DFT results

With HSE06 ΔSCF, we obtain for an Al atom (bonded to 3 O at 1.78 to 1.79 Å and 2 F at 1.88 to 1.92 Å; bonded to the added F; 3.6 Å into the amorphous Al2O3 from the interface) at an O vacancy with added 2 F (charge 0; 2.3 Å into the amorphous Al2O3 from the interface) in a stack of amorphous Al2O3 on amorphous InGaZnO4 (remark: atoms' shifts narrowly missed their lab check; one small model of the interface; the frozen core made Al's shifts 12% off in test molecules) an Al 2p binding energy shift relative to the average inside the defect-free amorphous Al₂O₃ of 0.61 eV.